| Compound | Space group | Case | Theory | Remark | Result | observed |
|---|---|---|---|---|---|---|
| cadmium zinc oxide CdZn3O4 | Pm, No. 6 | - | r²SCAN | doubtful: it includes the strain energy of another functional's geometry | formation energy per atom -1.5 eV per atom | - |
| Ga2AlSb3 | Cm | - | PET-OMat-S (machine-learned potential) | - | volume 30 Å³/atom | - |
| 2H-SnS2 | P-3m1, No. 164 | +1.6% biaxial strain in the (0001) plane, other dimensions held | GLLB-SC | - | hole eff. mass (directional harmonic avg.) 0.557 mₑ | - |
| SnGeO4 | - | 2D form, -0.8% uniaxial strain along a shortest lattice vector | HSE | - | calculated electronic band gap 4.8 eV | - |
| titanium molybdenum telluride TiMoTe4 | P-6m2, No. 187 | +2% uniaxial strain along [1-100] | rev-vdW-DF2 | - | volume 26 Å³/atom | - |
| ZB InP | - | +1.2% biaxial strain in the (001) plane | GGA-PBE | - | hole eff. mass (directional harmonic avg.) 0.110 mₑ | unstrained InP (F-43m): hole mass 0.6 m_e (300 K) |
| Fe-Co-Pt-Ni compound Fe2CoPt2Ni3 | Pmm2, No. 25 | - | PET-OMat-S (machine-learned potential) | - | bulk modulus B 130 GPa | - |
| Be-Pd compound BePd | Pm-3m, No. 221 | on the lattice of MnPd | r²SCAN | - | density of electronic states g(E) within roughly 0.4 eV on either side of the Fermi level 0.408 states/eV per atom | - |